Computed values

amorphous Ga77Al23 oxide by r2SCAN+rVV10 (remark: a learned potential made the glass) → density (d) 4.889 g/cc, elastic modulus 134.307 GPa, mean cationic coordination number ⟨CN⟩ 4.654, average bond distance 1.877 angstrom, ΔE_form -2.286 eV per atom